When Sc3Ru3SiAs2 in #189 is calculated with r²SCAN, the net spin moment is 0.00 Bohr magnetons per atom.
When KBr2Cl in P4/mmm (gap: HSE06, wavelength: 589, thickness: 500) is calculated with r2SCAN+rVV10 with independent particles and HSE06's gap, where absorption reaches 1 per μm (remark: by direct transitions alone, 0.77 eV above the indirect gap), the photon energy at α = 1 × 10⁴ cm⁻¹ is 3.53 eV.
When SiSeS in #24 is calculated with r²SCAN, the me* is 0.55 m0.
We ran r²SCAN on Tc2ZnSi2 in #139 and found that its logarithmic moment ω_log of the Eliashberg spectral function at the r2SCAN level is 21.1 meV, its r2SCAN London penetration depth λL in the clean limit is 49 nm, its intrinsic coherence length ξ0 from r²SCAN is 500 nm, its spread of SC gap Δ(k) over the FS, r2SCAN is 120 % and its λ⟨ω²⟩ (r2SCAN) is 298 meV².